Calculated properties

bixbyite In2O3 (Ia-3), W on In's site next to a vacancy of In, charge +1, spin 1/2, on the In site with 6 O at a mean 2.18 Å and the In site with 6 O at a mean 2.19 Å, about C1 symmetry, nucleus: In with 6 O at 2.07 to 2.30 Å, 2.3 Å from the atom with the most spin by PBEsol on HSE06 geometries (remark: this charge is never the stable one; the isotropic part lacks core polarization) -> A_iso(¹¹⁵In) -138 MHz, b(¹¹⁵In) (A∥ = a + 2b) -2.16 MHz
a shorted capacitor of wurtzite Al0.86B0.14N (0001) between N-ended TaN(111) electrodes, 8 cation planes thick, ordered alloy with zigzag chains of the rarer cation, rock-salt TaN strained to fit the film, single domain, at the interface that the polarization points toward by r²SCAN+rVV10 (remark: not checked against measurements; an electrode reconstructed; an interface reacted) -> vertical distance between the outermost film cations and the electrode's surface plane 1.87 angstrom, interface-plane rumpling on the electrode side 0.13 angstrom, electrode Bader charge (half nearest the interface) -6.61 e/nm², average atoms-in-molecules (AIM) charge q(N) of the film's outermost nitrogen -2.34 e, z(outermost N) − z(outermost cations) in the film (z pointing outward) -0.52 angstrom
α-cristobalite SiO2(101) with 4.9 single silanols per nm², surface O atom (bonded to Si, and to Ga of the adsorbate; 0.4 Å below the adsorbate-free surface's top heavy atom) beside the adsorbed product of the step O-GaMe2* + NH3 → O-GaMe(NH2)* + CH4 (earlier: GaMe3 binds at O-H and loses Me as CH4), coverage 0.61 per nm² by r²SCAN+rVV10 (remark: the product may have lower forms) -> internuclear distance of the oxygen-silicon bond 1.60 angstrom, O–Ga bond length to the adsorbate 1.84 angstrom
pristine MgO (100) facet, O atom (bonded to C, and to 4 Mg of the surface) of intact adsorbed Mo(CO)6, at a coverage of 0.71/nm² by PBEsol ΔSCF on r²SCAN+rVV10 geometries (remark: not checked against measurements; a bond of the surface opens) -> shift in O 1s binding energy from O bonded to C in gaseous hexacarbonylmolybdenum -3.61 eV
C-type Y2O3, F_O–Si_Y center, most stable geometry for each charge state by HSE (remark: its two charges lie on unlike sites or axes; not checked against measurements) -> transition level ε(+2/0) measured from the VBM 4.32 eV, pressure coefficient of ε(+2/0) − EV 28 meV/GPa, pressure coefficient of the depth of the (+2/0) charge transition level below the conduction band edge 1 meV/GPa
4H-SiC, Cl_C–P_C center, 4H polytype, charge 0, Cs symmetry, local vibrational mode: the highest of 3, mainly a stretch of Si-P, in a phonon gap by r²SCAN -> angle of the mode eigenvector to the crystallographic c axis at the defect's phosphorus atom 64 °
aqueous-phase F⁻ attack that cleaves the Si–N bond of the SiN_x model cluster SiF3-N(SiH3)2, explicit solvation by 6 further H2O, 1 mol dm⁻³ etchant, by an associative mechanism by r²SCAN-D4/SMD//B3LYP-D4 (remark: this method missed its lab check; ωB97M-V's Si-N barriers are far below those from measured etch rates) -> activation free energy at 25 °C (largest rise from the reactants or any earlier minimum) 34.6 kJ/mol, base-10 logarithm of the per-bond Eyring rate in s⁻¹ at 25 °C and an etchant concentration of 1 mol L⁻¹ 6.7
anatase TiO2 (I41/amd), vanadium (V, which isn't a vacancy) on Ti's site, charge -1, spin 1, about C2v symmetry, nucleus: O with 2 Ti at 1.85 to 1.93 Å and 1 V at 2.01 Å, 2.01 Å from the atom with the most spin, mean of 2 alike by HSE -> p-orbital spin population in the atom's PAW sphere 0.001 electrons
(OH + H)/Ge(100)-(2×1) with one pair on every dimer and all pairs oriented alike along the row, band of the scissor of CH2 bonded to C and N (mixed with the antisymmetric deformation of CH3 bonded to C; antisymmetric deformation of CH3 bonded to N; 3 modes per cell) at the reacting site after the step O-H* + Hf(NEtMe)4 → O-Hf(NEtMe)3* + HNEtMe, slab model with a cell area of 1.3 nm² by GGA-PBEsol (remark: not checked against measurements; the product may have lower forms) -> integrated IR absorption intensity per cell, polarised along the surface normal 0.4 km/mol
O interstitial near the interface of noncrystalline SiO2 on noncrystalline InGaZnO4 (model 2), 4.0 Å into the amorphous InGaZnO4 from interface 2, bonded to 2 In + 1 Zn at charge +2, bonded to 2 In + 1 Zn at charge -2, Fermi level at the VBM of amorphous InGaZnO4, against O2 molecules by HSE (remark: one site in one model; the defect moves or rebonds away from this site; not converged with the cell's size; its depth differs with its charge; not checked against measurements) -> E_f (q = -1) 2.77 eV
the aqueous cleavage of the Hf-O bond of Hf(OH)3-OHf(OH)3 (a cluster model of HfO2) by H2O2 (keeping its O-O bond), 3 further explicit waters, etchant at 1 mol/L, a path on which the metal first binds the new group by LC-ωPBE-D3(BJ)/SMD//B3LYP-D4 (remark: this method missed its lab check; in ωB97M-V/SMD it lies below a neighboring minimum, so is no barrier from that side; includes the metal's uptake of water; the metal may hold too few waters; forms with a further bridge, which can be much lower, were left out) -> relative Gibbs energy of TS2 (hydrogen transfer, 25 °C, separated reactants as zero) -104.6 kJ/mol, G(TS3, H transfer) − G(isolated reactants) at 25 °C -119.8 kJ/mol
gaseous Cr(CO)4(PF3), name: tetracarbonyl(trifluorophosphine)chromium by ωB97M-V//ωB97X-D3(BJ) (remark: not checked against measurements; far from the other functionals; a ground state's spin is unsure) -> adiabatic ionisation energy 7.55 eV
hexagonal Ti (P6_3/mmc, #194), P_i migration, highest-energy transition state of 3D migration, P neighboring 6 Ti, host Ti off-site by r²SCAN (remark: rough, from a coarse k-mesh) -> relaxation volume 17.7 Å³
gaseous TiCpBr, name: bromo(cyclopentadienyl)titanium by binary-encounter-Bethe (BEB) theory on G0W0 levels//ωB97X-D3(BJ) (remark: not checked against measurements) -> Maxwellian electron-impact ionization rate coefficient at Te = 2 eV 1e-15 m³/s, Maxwellian electron-impact ionization rate coefficient at Te = 3 eV 6.7e-15 m³/s, Maxwellian electron-impact ionization rate coefficient at Te = 5 eV 3.6e-14 m³/s, Maxwellian electron-impact ionization rate coefficient at Te = 10 eV 1.6e-13 m³/s
isolated Ir atom dissolved in borosilicate glass (B/Si = 4/15), averaged over the lowest-energy site in each cell by PBEsol on r²SCAN geometries (remark: not checked against measurements; the glass is a bond-switching model) -> transition level ε(+2/+1) measured from the VBM 0.55 eV, transition level ε(+1/0) measured from the VBM 2.09 eV, transition level ε(0/−1) measured from the VBM 3.39 eV
gaseous SeH(iPr), name: hydrido(isopropyl)selenium by binary-encounter-Bethe (BEB) theory on G0W0 levels//ωB97X-D3(BJ) (remark: not checked against measurements) -> total ionization cross section at an incident electron energy of 10 eV 0.332 Å², total ionization cross section at an incident electron energy of 12 eV 0.972 Å², total ionization cross section at an incident electron energy of 15 eV 2.56 Å², total ionization cross section at an incident electron energy of 20 eV 5.77 Å², total ionization cross section at an incident electron energy of 30 eV 10.2 Å², total ionization cross section at an incident electron energy of 50 eV 13.4 Å²
3-layer stack of α-In2Se3-type In2S3 (fourfold side down) in AbBcA BcCaB CaAbC stacking, stacking listed bottom to top, anions in uppercase by rev-vdW-DF2 (remark: not checked against measurements; rough, as the gap is nearly or fully closed) -> electrostatic potential offset of layer 2 relative to layer 1 (averaged over each layer's atoms, layers labelled from the bottom) -746.9 mV, electrostatic potential offset of layer 3 relative to layer 2 (averaged over each layer's atoms, layers labelled from the bottom) -722.1 mV
surface-fluorinated (-111)-oriented monoclinic HfO2 (fluorine areal density 18.3 nm⁻²), S atom (bonded to H and C, and to Hf of the surface) of intact adsorbed BuSH, at a coverage of 0.76/nm² by PBEsol ΔSCF on r²SCAN+rVV10 geometries (remark: not checked against measurements; the surface is metastable, as it has a lower form; a bond of the surface opens) -> core-level S 2p3/2 binding-energy shift (relative to S bonded to H and C in gaseous BuSH) 0.61 eV
Zn+Ge co-substituted rocksalt GaN (cation-site fractions: 25% Zn, 25% Ge), unstressed, disorder represented by a single Ga24Zn12Ge12N48 quasirandom cell by HSE06 on r²SCAN+rVV10 geometries (remark: the same calculation in r2SCAN+rVV10 missed its lab check) -> relative energy (wurtzite phase = 0) 825.6 meV per formula unit
thermal ALD of CuAl2 on Al/Cu-terminated θ-CuAl2(101) from [Cu(Me-amd)]2, then Al(CH3)2Cl, then H2, doses: 10 Pa for 2 s then 100 Pa for 10 s then 100 Pa for 10 s, with 5 s purges, Me-amd: N,N'-dimethylacetamidinate by a mean-field microkinetic model on optB88-vdW//rev-vdW-DF2 (worse than guessing on published processes) (remark: this model missed its lab check; growth from the precursor alone may be false; the precursor already loosens a ligand as it lands; the model has no sink for the precursor's carbon, so any that stays limits growth; saturation is unsure, as dense layers rebuild the surface; no growth of CuAl2, with solid C favoured; that may be false, as this functional puts deposition too far uphill) -> net Al atom uptake per ALD cycle at 100 °C 0.00 atoms/nm², net Cu atom uptake per ALD cycle at 100 °C 0.020 atoms/nm²
adsorbate-free TiN(100), one impact of a neutral 50 eV Ar atom, at normal incidence, aim 0.1 Å from the highest Ti, passing 0.10 Å from Ti at depth 0.2 Å and 0.10 Å from N at depth 2.2 Å, slab at T = 0 K, depths relative to the highest host atom (positive below, negative above) by r²SCAN molecular dynamics (remark: one trajectory, not a mean) -> Ek(slab) after 30.2 fs 31.37 eV, Ek(slab) after 46.9 fs 23.78 eV, Ek(slab) after 61.9 fs 13.98 eV, Ek(slab) after 75.8 fs 12.49 eV, Ek(slab) after 90.8 fs 10.93 eV, Ek(slab) after 106.1 fs 12.71 eV
cubic TaC (Fm-3m, #225), V_Ta–Br complex, Br coordinated by 5 Ta and 9 C, host C displaced from the lattice sites by RPBE on rescaled r²SCAN geometries (remark: not checked against measurements; the small cell strains the interstitial, raising its energy) -> binding energy of interstitial bromine to the vacancy excluding ZPE (positive for attraction) 5.00 eV, Br–vacancy binding energy (relative to interstitial Br, positive for attraction, with r2SCAN ZPE correction) 5.00 eV
a-InZnO (In:Zn = 2:1), In atom (bonded to 6 O; 3.95 Å from the defect) at an O vacancy holding one H (charge +1; as H on metal; the missing O was bonded to 3 In; nearest metals In at 2.1 Å, In at 2.2 Å, In at 2.5 Å, Zn at 3.1 Å and Zn at 3.1 Å) by HSE06 on r²SCAN geometries (remark: such values missed their lab check, which had only other elements; a learned potential made the glass; the sign means little, as η is near 1) -> ¹¹⁵In quadrupolar coupling constant C_Q -170 MHz
CH3CHCH_ads → CH3CCH_ads + H_ads on aluminum-terminated NiAl(100) by optB88-vdW//rev-vdW-DF2 (remark: not checked against measurements) -> reaction energy with each species adsorbed separately -0.38 eV